Computed values

Within DFT (PBE), Ti2HfTa2Si5 (R3m) is found to have a cell parameter a of 3.653 Å, a c-axis lattice parameter of 44.79 Å, a theoretical density of 7.472 g cm⁻³ and an average distance from each atom to its closest neighbor of 2.570 Å.
Within DFT (PBE), N4 Nb1 Ta1 Ti2 (P2/m, #10) (at 8 GPa) is found to have a mean atomic volume of 10 Å³ per atom.